Simulation summary

GGA-PBE gives alpha-NbPd3(100) surface (3.9 Å slab) (remark: doubtful: it includes the strain energy of another functional's geometry) a surface energy γ of 1.93 J m-2.